Simulation summary

Within transition-state theory on HSE06-D3(BJ)//r2SCAN+rVV10, the reaction Si2H6(g) → Si2H5* + H* (dissociative adsorption) at the two atoms of one dimer (bare Si and bare Si) on otherwise Br-covered Si(001) with a (2×1) reconstruction (cell cross-section 2.36 nm² parallel to the surface) (remark: r2SCAN+rVV10 missed its lab check on barriers) is found to have a log10 of the surface reaction rate constant in s⁻¹, starting from the adsorbed state, at 1000 °C of 11.8. The etch step (*O)2SiF2 + HF(g) + HF(g) → (*O)SiF3 + *OH + HF(g) (HF breaking the Si-O back bond, with a second HF as the proton's relay) on a-SiO₂ with F at an areal density of 4.1 × 10¹⁴ cm⁻² (reacting Si: initial d(Si-F) = 1.56, 1.58 Å, d(Si-O) = 1.60, 1.61 Å, 1.61 Å bond broken, 1.45 nm² supercell) was studied in transition-state theory on r2SCAN+rVV10 (remark: this method missed its lab check on barriers; a lower adsorbed state, with the proton already passed, may exist; one patch of a glass that a learned potential made; one site of one small amorphous model; the surface is metastable, as it has a lower form), where its log10 k (k in s⁻¹, reaction from the adsorbed state, 25 °C) equals 1.1, its log10 k (k in s⁻¹, reaction from the adsorbed state, 250 °C) equals 5.6 and its log10 k (k in s⁻¹, reaction from the adsorbed state, 600 °C) equals 7.9.